a free-standing (101) film of 5 cation layers cut from tetragonal (P42/nmc) HfO2, indexed on a 3.6 × 3.6 × 5.2 Å cell, with 1 HCl taken up on each face per 45 Å² cell by PBEsol on r2SCAN+rVV10 geometries (remark: not checked against measurements; sensitive to the arrangement of H) → magnitude of the vacuum-level step across the film 0.00 eV
a free-standing (010) film of 6 cation layers cut from monoclinic (P21/c) ZrO2, with 1 HF taken up on each face per 27 Å² cell by r2SCAN on r2SCAN+rVV10 geometries (remark: not checked against measurements; sensitive to the arrangement of H) → magnitude of the vacuum-level step across the film 0.00 eV
a free-standing (112) film of 8 cation layers cut from tetragonal (P42/nmc) Hf0.5Zr0.5O2, indexed on a 3.6 × 3.6 × 5.2 Å cell, Hf and Zr in alternate planes, with 3 HCl taken up on each face per 37 Å² cell by PBEsol on r2SCAN+rVV10 geometries (remark: not checked against measurements; it may have no barrier to the lower form; sensitive to the arrangement of H; only metastable) → magnitude of the vacuum-level step across the film 0.02 eV